{"compound": "diamond cubic Si", "space_group": "Fd-3m", "system": "vanadium (V, which isn't a vacancy) on Si's site, charge 0, spin 1/2, about D2d symmetry", "method": "DD-PBE0 on HSE06 geometries", "remark": "the ground state is unsure; sensitive to the k-mesh", "total spin population on the Si atoms [electrons]": -0.30, "total spin population on the V atoms [electrons]": 1.30}